DFT results

ScZrV2O6 (space group P1); r2SCAN+U; mean Bader charge (Sc) 2.09 e; mean Bader charge (Zr) 2.62 e; mean Bader charge (V) 1.76 e; mean Bader charge (O) -1.37 e